Calculated properties

Crystal; Space group; System; Method; Average effective mass of holes with the HSE06 hybrid functional [m₀]
KCu2NbS4; Ama2, #40; carriers: both; HSE06 with spin-orbit coupling where it matters, averaged at 300 K, over all directions; 1.35